At the RPBE//rev-vdW-DF2 level, the (CH3)3CNH2* → (CH3)3CNH* + H* step on Mo(110) with a PhCH3 precoverage of 1.1 nm⁻² (1.75 nm² cell) shows a reaction barrier measured from the adsorbed reactant of 0.88 eV.